Relaxed structures from a DFT study of the etch step *ZrF5 + HF(g) → *ZrF5-F + H (on 1 O) (HF splitting its H-F bond) on fluorinated monoclinic ZrO2(-111), with 18.0 F per nm²

They can include metastable forms, forms that only their symmetry keeps from distorting, and reference structures, such as a clean host or a free molecule. Many lattices were held, and may come from another functional. Learned potentials proposed many of the starting structures, and made any amorphous part.

A slab (49 F, 1 H, 48 O and 36 Zr atoms), relaxed in r2SCAN+rVV10 with the first 48 atoms held:
134
Lattice="11.9703 0 0 -4.9808 11.1149 0 0 0 25" pbc="T T F"
F 9.416 1.998 6.005
F 3.769 5.708 6.004
F -1.879 9.416 6
F 6.556 1.361 6.582
F 0.907 5.067 6.582
F 7.224 8.771 6.582
F 2.499 2.951 6.812
F 8.819 6.657 6.812
F 3.168 10.36 6.813
F -0.054 2.424 6.918
F 6.268 6.127 6.92
F 0.618 9.832 6.919
F 1.662 0.015 7.116
F 7.983 3.722 7.116
F 2.332 7.427 7.116
F 10.669 0.321 7.457
F 5.018 4.027 7.457
F -0.633 7.733 7.457
Zr 9.733 2.516 7.792
Zr 4.082 6.221 7.793
Zr -1.568 9.925 7.79
O 4.276 0.652 7.855
O -1.375 4.358 7.854
O 4.945 8.062 7.856
Zr 6.382 0.217 8.083
Zr 0.73 3.923 8.081
Zr 7.05 7.628 8.082
Zr 3.832 2.529 8.253
Zr -1.818 6.235 8.253
Zr 4.502 9.94 8.254
F 8.421 0.907 8.529
F 2.77 4.612 8.528
F -2.88 8.319 8.529
Zr 0.496 0.382 8.725
Zr 6.815 4.087 8.724
Zr 1.165 7.793 8.724
F 1.828 2.098 8.913
F 8.149 5.802 8.914
F 2.499 9.507 8.915
O 5.924 2.207 8.965
O 0.273 5.912 8.964
O 6.593 9.617 8.966
O -0.662 2.122 9.224
O 5.658 5.827 9.225
O 0.008 9.533 9.225
O 8.57 3.279 9.473
O 2.92 6.984 9.473
O -2.73 10.69 9.473
O 3.84 2.988 10.22
O -1.806 6.655 10.189
O 4.527 10.391 10.197
O 6.641 0.28 10.524
O 1.003 3.895 10.515
O 7.346 7.637 10.513
O 0.231 0.285 10.842
O 6.551 3.997 10.844
O 0.887 7.716 10.827
Zr -0.052 5.72 11.106
Zr 6.211 9.422 11.144
Zr 5.518 2.05 11.164
O 4.938 7.859 11.248
O 4.229 0.472 11.291
Zr -0.272 2.353 11.32
O -1.381 4.162 11.348
Zr 6.05 6.06 11.345
Zr 0.385 9.787 11.327
Zr 8.622 3.552 11.53
Zr -2.692 10.935 11.529
O 9.728 1.747 11.581
O 4.112 5.437 11.597
Zr 2.96 7.247 11.552
O -1.588 9.141 11.56
Zr 8.425 0.173 11.739
Zr -2.876 7.555 11.738
Zr 2.78 3.893 11.817
O 2.419 9.357 11.991
O 1.763 1.878 12.105
O 8.125 5.581 12.084
O 1.714 5.669 12.217
O 7.318 1.992 12.385
O -3.986 9.323 12.394
O -1.144 6.677 12.626
O 5.137 10.335 12.688
O 4.41 2.91 12.764
O -0.248 2.608 13.441
O 6.144 6.383 13.415
O 0.429 10.114 13.4
O 3.49 7.74 13.578
O -2.312 11.09 13.644
O 9.003 3.735 13.715
O 8.053 0.032 13.902
F 0.896 7.557 13.948
F 0.148 0.026 14.013
O -3.174 7.337 13.951
O 2.252 3.629 14.075
F 6.428 3.821 14.057
F -0.002 5.096 14.141
Zr 2.192 9.242 14.124
Zr 1.529 1.666 14.203
Zr 7.833 5.496 14.228
F 5.59 1.38 14.518
F 6.226 8.771 14.473
Zr 7.666 2.047 14.642
Zr -1.068 7.072 14.555
O 3.945 5.336 14.74
Zr -3.629 9.345 14.697
Zr 5.109 10.799 14.687
Zr 4.393 3.42 14.782
O 9.698 1.635 15.009
Zr -1.221 3.373 15.005
Zr 4.861 7.117 15.019
O -1.544 8.943 15.026
Zr -0.689 10.796 15.108
F 3.3 1.738 15.407
Zr 1.827 5.31 15.38
F -2.157 5.47 15.422
F 3.877 9.339 15.5
F 0.241 1.933 15.77
F 6.655 5.971 15.78
F 1.058 9.652 15.768
F 2.657 7.073 15.925
F -3.047 10.905 15.902
F 8.044 3.698 15.961
F 0.213 6.638 16.11
F 7.452 1.087 16.285
F 5.486 3.205 16.343
F 0.284 4.216 16.29
F 8.069 8.34 16.285
F 6.189 10.533 16.265
F 2.796 4.121 16.593
F 5.042 7.506 16.866
F 4.461 0.058 16.951
H 9.083 3.423 17.046
F 10.034 3.291 17.179

A slab (49 F, 1 H, 48 O and 36 Zr atoms), relaxed in r2SCAN+rVV10 with the first 48 atoms held:
134
Lattice="11.9703 0 0 -4.9808 11.1149 0 0 0 25" pbc="T T F"
F 9.416 1.998 6.005
F 3.769 5.708 6.004
F -1.879 9.416 6
F 6.556 1.361 6.582
F 0.907 5.067 6.582
F 7.224 8.771 6.582
F 2.499 2.951 6.812
F 8.819 6.657 6.812
F 3.168 10.36 6.813
F -0.054 2.424 6.918
F 6.268 6.127 6.92
F 0.618 9.832 6.919
F 1.662 0.015 7.116
F 7.983 3.722 7.116
F 2.332 7.427 7.116
F 10.669 0.321 7.457
F 5.018 4.027 7.457
F -0.633 7.733 7.457
Zr 9.733 2.516 7.792
Zr 4.082 6.221 7.793
Zr -1.568 9.925 7.79
O 4.276 0.652 7.855
O -1.375 4.358 7.854
O 4.945 8.062 7.856
Zr 6.382 0.217 8.083
Zr 0.73 3.923 8.081
Zr 7.05 7.628 8.082
Zr 3.832 2.529 8.253
Zr -1.818 6.235 8.253
Zr 4.502 9.94 8.254
F 8.421 0.907 8.529
F 2.77 4.612 8.528
F -2.88 8.319 8.529
Zr 0.496 0.382 8.725
Zr 6.815 4.087 8.724
Zr 1.165 7.793 8.724
F 1.828 2.098 8.913
F 8.149 5.802 8.914
F 2.499 9.507 8.915
O 5.924 2.207 8.965
O 0.273 5.912 8.964
O 6.593 9.617 8.966
O -0.662 2.122 9.224
O 5.658 5.827 9.225
O 0.008 9.533 9.225
O 8.57 3.279 9.473
O 2.92 6.984 9.473
O -2.73 10.69 9.473
O 3.839 2.984 10.212
O -1.81 6.634 10.198
O 4.521 10.382 10.195
O 6.633 0.278 10.513
O 0.996 3.899 10.517
O 7.351 7.626 10.518
O 0.225 0.272 10.844
O 6.549 3.999 10.846
O 0.895 7.717 10.826
Zr -0.054 5.718 11.105
Zr 6.214 9.416 11.132
Zr 5.521 2.044 11.151
O 4.935 7.859 11.243
O 4.227 0.467 11.311
Zr -0.285 2.348 11.345
Zr 0.373 9.782 11.318
O -1.373 4.158 11.391
Zr 6.054 6.057 11.36
O 9.715 1.735 11.549
Zr 2.967 7.254 11.55
O -1.608 9.134 11.531
Zr -2.7 10.927 11.525
Zr 8.616 3.539 11.551
O 4.11 5.443 11.582
Zr 8.417 0.186 11.733
Zr -2.877 7.541 11.749
Zr 2.766 3.897 11.791
O 2.412 9.378 11.989
O 1.744 1.876 12.086
O 8.147 5.556 12.113
O 1.715 5.677 12.237
O 7.297 1.988 12.378
O -3.996 9.309 12.406
O -1.095 6.723 12.625
O 4.373 2.897 12.74
O 5.153 10.344 12.674
O 6.197 6.465 13.407
O 0.38 10.016 13.398
O -0.33 2.463 13.481
O 3.497 7.786 13.583
O -2.344 11.067 13.643
O 9.013 3.641 13.726
O 8.089 0.085 13.906
F 6.382 3.883 13.892
O 2.228 3.621 14
O -3.148 7.322 13.953
F 0.996 7.471 14.018
F -0.038 5.055 14.126
Zr 2.177 9.279 14.104
F -4.828 11.076 14.127
Zr 1.491 1.666 14.178
Zr 7.848 5.459 14.258
F 5.563 1.276 14.359
O 3.961 5.351 14.543
F 6.187 8.821 14.52
Zr -1.035 7.08 14.556
Zr 7.507 2.127 14.73
Zr 4.369 3.436 14.704
Zr -3.598 9.312 14.677
Zr 5.083 10.74 14.667
Zr 4.876 7.117 15.003
Zr -1.194 3.452 15.132
O -1.533 8.921 15.061
Zr -0.722 10.794 15.129
Zr 1.879 5.35 15.24
O 9.626 1.612 15.324
F 3.302 1.74 15.354
F -2.145 5.501 15.413
F 3.825 9.355 15.516
F 0.288 1.942 15.791
F 7.99 3.827 15.831
F 6.549 5.886 15.751
F 1.047 9.658 15.763
F -2.964 10.832 15.938
F 2.782 6.983 15.994
F 5.726 2.974 16.068
F 0.236 6.615 16.099
F 7.409 1.022 16.292
H 9.629 1.567 16.305
F 0.544 4.228 16.255
F 8.002 8.325 16.26
F 3.026 4.116 16.401
F 5.999 10.655 16.359
F 5.136 7.603 16.82
F 4.521 0.153 16.936
F 10.296 3.282 16.98
